First-principles data

Within RPBE + dilute-defect thermodynamics, Al3Nb (space group I4/mmm) (0.2 at.% excess Al, D022 structure) (remark: the same calculation in r2SCAN missed its lab check on diffusion in compounds; a lower path may exist) is found to have an effective activation energy at 300 °C of diffusion by the Nb vacancy, formation plus migration (in the basal plane) of 4.18 eV and an effective activation energy at 300 °C of diffusion by the divacancy, formation plus migration (in the basal plane) of 4.54 eV.